Computed values

r2SCAN+rVV10 on rev-vdW-DF2 geometries gives an ordered monolayer of the thiol C11H24S (R-SH → RS* + H*, R = undecyl, H* on a surface anion) on uncoated rutile-phase TiO2(110) (3.49 molecules per nm², 2 per cell) (remark: this kind of calculation missed its lab check; sensitive to the slab's thickness; such changes were mostly too negative; protons moved, so the layer isn't quite the equation's product) a work function change upon coating (vacuum level shift, no band bending) of -1.21 eV.